Computed values

When Ti-site Ta at the (113) twin boundary in the C54 phase of TiSi2 (most favourable site, one solute atom every 0.72 nm², a-shortest, c-longest axis setting) is calculated with DFT (r2SCAN), the closest Ta-Si separation at the solute atom is 2.50 Å, the closest Ta-Ti separation at the solute atom is 3.15 Å, the Bader charge of the Ta solute is 0.86 e and the volume of the Voronoi polyhedron around the Ta solute is 14.4 Å3.